DFT results

With transition-state theory on rev-vdW-DF2//r²SCAN+rVV10 (no better than guessing on published processes), we obtain for the initial uptake of bis(cyclopentadienyl)ruthenium after the inhibitor aniline (100 Pa; a layer with a one-molecule gap in each cell wherever it stays) on bare TiN(100) versus amorphous Si3N4 with 4.3 NH2 and 4.3 NH per nm² (precursor at 10 Pa) (remark: this method missed its lab check on sticking probabilities; first steps on ideal surfaces, not a film's selectivity; one patch of a glass that a learned potential made; the limits are for a further step that takes 1 s or no time; the slab has a lower form; this approach missed its lab check on selectivity; uptake on TiN(100) is rough) a lower limit of log10 of the uptake rate on TiN(100) over that on Si3N4 (150 °C) of 20.9 and a upper limit of log10 of the uptake rate on TiN(100) over that on Si3N4 (150 °C) of 24.8.